{"compound": "Pd2Si", "space_group": "P-62m", "system": "(10-11) top surface, current in that plane and perpendicular to [-12-10], single crystal with fully diffuse surfaces", "method": "r2SCAN + a Boltzmann size-effect model", "remark": "not checked against measurements; its bulk resistivity comes from a calculation that missed its lab check; the phonons aren't converged", "resistivity of a 5 nm wide square wire at 295 K [μΩ cm]": 61.0, "resistivity of a 10 nm wide square wire at 295 K [μΩ cm]": 41.4, "resistivity of a 20 nm wide square wire at 295 K [μΩ cm]": 31.7}